Computed values

## monoclinic BiSSn (C2/m), under 1.5 GPa pressure
vdW-DF-cx results
density of states within about 0.2 eV of the Fermi level: 0.239 states/eV per atom